DFT-r2SCAN gives F8 Rb2 Xe1 in Imm2, #44 an average volume per atom of 17.5 A^3/atom. DFT-r2SCAN predicts that RbNaAgH3 in P21/m has an average volume per atom of 19.3 A^3/atom. DFT-r2SCAN gives Co1 Na1 O8 Pu2 in Cmmm, #65 a Fermi-level density of states g(E_F) in the presence of SOC of 0.05 per eV per atom. DFT-r2SCAN predicts that La8 Rh3 Ru1 in C222, #21 has an E_form of -0.51 eV per atom. r2SCAN+rVV10 shifted to the HSE06 gap gives Ge1 Hg1 Na2 S4 in I-4, #82 a n(0) of 2.19, an electronic dielectric constant of 4.81, a real refractive index (589 nm) of 2.32, a Δn(λ → ∞) of 0.067, a birefringence at 589 nm of 0.055 and an Abbe number of 12. r2SCAN+rVV10 gives Ca1 In2 Te4 Y1 in P2/m, #10 a plasma energy of 1.74 eV, a v_F,rms of 2.73 ×10⁵ m/s, an electrical resistivity times electron MFP of 52.9 ×10⁻¹⁶ Ω m², a minimum plasma frequency of 1.34 eV, a maximum plasma frequency of 2.05 eV and a resistivity–mean free path product along the best axis of 41.3 ×10⁻¹⁶ Ω m². DFT-r2SCAN predicts that Cu1 Mn1 Pd6 in Fm-3m, #225 has a mean Bader basin volume V_Bader of Mn of 10.6 Å^3, a mean Bader basin volume V_Bader of Pd of 15.7 Å^3 and a mean Bader basin volume V_Bader of Cu of 11.4 Å^3. DFT-r2SCAN predicts that AgCdInF6 in P42nm has an in-plane (ab) electron effective mass of 0.48 m_e and an electron effective mass along the c axis of 0.45 m_e. r2SCAN+rVV10 gives the 121Sb Mössbauer spectrum of Ce1 Na2 S6 Sb2 in C2/m, #12 a Sb Mössbauer shift δ (w.r.t. InSb) of -8.51 mm/s, a Sb quadrupole coupling constant of -1.78 mm/s, an EFG tensor eigenvalue V_zz for Sb of 4.07 ×10²¹ V/m² and an antimony electric field gradient (EFG) asymmetry parameter of 0.19. DFT-r2SCAN gives Co3 Th7 in P6_3mc, #186 a plasma energy of 2.00 eV, a v_F,rms of 1.85 ×10⁵ m/s, an electrical resistivity times electron MFP of 24.7 ×10⁻¹⁶ Ω m², a minimum plasma frequency of 1.84 eV, a maximum plasma frequency of 2.08 eV and a resistivity–mean free path product along the best axis of 23.6 ×10⁻¹⁶ Ω m². DFT-r2SCAN predicts that Ag8 Ga4 Mg1 in C2/m, #12 has an Ag 4d projected DOS at the Fermi level (states/eV per Ag atom) of 0.053, a Ga 4s projected DOS at the Fermi level (states/eV per Ga atom) of 0.11 and a Ga 4p projected DOS at the Fermi level (states/eV per Ga atom) of 0.45. DFT-r2SCAN predicts that Mn4 P4 Ta5 in I4/m, #87 has a first-neighbor distance r(Mn–P) of 2.29 angstrom and a first-neighbor distance r(Ta–P) of 2.57 angstrom. r2SCAN+rVV10 gives Bi1 Cs3 Sm2 Te6 in C2/m, #12 an E_form of -1.36 eV per atom. r2SCAN+rVV10 shifted to the HSE06 gap gives K2 La1 Te4 U1 in P2/m, #10 a n(0) of 2.47, an electronic dielectric constant of 6.11, a real refractive index (589 nm) of 2.35, a Δn(λ → ∞) of 0.262, a birefringence at 589 nm of 0.043 and a direct optical absorption onset E_onset at 1 μm⁻¹ of 1.26 eV. DFT-r2SCAN predicts that CaPdSn2 in P21/m has a Fermi-level density of states g(E_F) in the presence of SOC of 0.39 per eV per atom. DFT-r2SCAN predicts that Fe8 Ga1 Hf3 in R3m, #160 has a Fermi-level density of states g(E_F) in the presence of SOC of 0.54 per eV per atom.